| Formula | Case | Theory | Remark | Surface-modification-induced change in vacuum level relative to the electrostatic potential at the slab center [eV] |
|---|---|---|---|---|
| structurally rearranged OH-functionalized amorphous SiO2 that has adsorbed 2.8 HF molecules per square nanometer | 1.45 nm² cell | r²SCAN+rVV10 | a rebuilt layer, which a real surface needn't reach; one patch of a glass that a learned potential made | 0.49 |
| GeO2(110) (rutile, initially clean) + 5.6 HF(ads) per nm² | 1.07 nm² cell | RPBE//r²SCAN+rVV10 | sensitive to the slab's thickness | -0.14 |
| GaN(10-10) carrying 8.1 × 10¹⁴ HCl cm⁻² on a termination of one OH per top Ga and one H per top N | 0.99 nm² cell | rev-vdW-DF2//r²SCAN+rVV10 | a rebuilt layer, which a real surface needn't reach | 1.70 |